DFT results

According to r²SCAN, CaMgMnGa2 in P4/mmm (remark: doubtful: it includes the strain energy of another functional's geometry) has a ΔH<sub>f</sub> of -0.05 eV atom⁻¹. According to HSE, Cu<sub>3</sub>IrSc<sub>4</sub> in P4/mmm has a N(E) within ~0.2 eV of E<sub>F</sub> of 0.546 states/eV per atom, a G<sub>VRH</sub> of 52.61 GPa, a polycrystalline Young's modulus (Hill) of 135.2 GPa, a second-order elastic constant C<sub>11</sub> of 187.0 GPa, a second-order elastic constant C<sub>12</sub> of 54.04 GPa and a second-order elastic constant C<sub>13</sub> of 79.68 GPa. At the HSE level, Al<sub>3</sub>NiRhPt in P4mm (-1.2% [110] uniaxial strain) shows a N(E) within ~0.2 eV of E<sub>F</sub> of 0.236 states/eV per atom, an E<sub>strained</sub> − E<sub>unstrained</sub> of 1.219 meV/atom and a uniaxial stress σ (positive in tension) of -2.049 GPa. At the MACE-MPA-0 (machine-learned potential) level, In<sub>2</sub>Pd<sub>4</sub>GdMg in R-3m shows a min. optical phonon freq. at Γ (imag. as negative) of 57.64 1/cm.